NbSBr [R3m] was studied in r²SCAN+rVV10, where its ρ equals 5.08 g/cc, its decomposition energy (negative if stable) equals 21 meV/atom and its crystal binding energy relative to isolated atoms equals 5.03 eV per atom.